compound, space group, system, functional, remark, energy of formation [eV]
In3AlAs4, "Pmm2, orthorhombic", "neutral Al-on-In antisite defect (site 1 of 2), supercell size: 32 atoms, reference: pure elements", DFT-LDA, doubtful: it includes the strain energy of another functional's geometry, -0.23
Cu2InGaO4, "Pmma, orthorhombic", "neutral Ga-on-Cu antisite defect (site 2 of 2), supercell size: 32 atoms, reference: pure elements", PET-OMat-S+D3(BJ) (machine-learned potential), -, -0.02
zinc blende gallium(III) antimonide, -, "neutral Sb vacancy defect, Sb-rich case, periodic cell with 32 atoms", PET-OMat-S+D3(BJ) (machine-learned potential), -, 2.70
SrCaC2O6, "Pmc2_1, orthorhombic", "neutral O vacancy defect (site 1 of 4), supercell size: 40 atoms, reference: pure elements", GGA-PBE, -, 4.70
magnesium aluminium oxide (MgAl2O4), "Imma, orthorhombic", "neutral Mg-on-Al antisite defect (4-fold site), supercell size: 28 atoms, reference: pure elements", GGA-PBE, doubtful: it includes the strain energy of another functional's geometry, 3.61
Sn2SSe, R-3m, "neutral Sn vacancy (next to 6 Se), 32-atom cell, from the pure elements", SCAN, doubtful: it includes the strain energy of another functional's geometry, 0.34
Mo6IrCu, P4/mmm, "neutral Ir-on-Mo antisite (next to 4 Cu and 8 Mo), 32-atom cell, from the pure elements", r²SCAN, doubtful: it includes the strain energy of another functional's geometry, -0.79
MgZnO2, R-3m, "neutral Mg-on-Zn antisite, 28-atom cell, from the pure elements", MACE-MPA-0 (machine-learned potential), -, -2.84
InGa3AlP5, "R3m, rhombohedral", "neutral Ga vacancy defect (site 1 of 3), supercell size: 40 atoms, reference: pure elements", r²SCAN, doubtful, 4.52
Bi4Se3Te3, Pm, "neutral Bi vacancy (site 6 of 8), 40-atom cell, from the pure elements", PBE+D3(BJ), -, 2.21
LiAuI4, "P2_1/c, monoclinic", "neutral I vacancy defect (2-fold site), supercell size: 24 atoms, reference: pure elements", MACE-MPA-0+D3(BJ) (machine-learned potential), -, 1.23
Co2FeSi, "Fm-3m, cubic", "neutral Fe-on-Co antisite defect, supercell size: 32 atoms, reference: pure elements", GGA-PBE, doubtful: it includes the strain energy of another functional's geometry, -0.20